F6 Pt1 Zn1 in R3̄; r2SCAN meta-GGA; vibrational frequency with the highest IR intensity: 563 cm-1; integrated molar absorption coefficient of the strongest IR band: 908 km/mol; total infrared absorption intensity: 1896 km/mol; maximum polar LO phonon wavenumber: 640 cm-1